Hf1 N1 Te1 (space group P4/nmm) was studied in DFT (r2SCAN), where its mass density equals 7.89 g cm⁻³, its decomposition energy ΔEd (compound minus competing phases) equals 174 meV atom⁻¹, its crystal binding energy relative to isolated atoms equals 5.70 eV per atom and its total DOS at the Fermi energy equals 0.24 per eV per atom.